Computed values

## Y2Sb (I4/mmm), Si incorporated on the Sb sublattice, 1/10 substitution
DFT (r2SCAN) results
cell parameter a: 4.440 angstrom
lattice parameter c: 16.91 angstrom
average nearest-neighbor distance at the 9-coordinate dopant site: 3.090 angstrom
change in average atomic volume: -0.918 %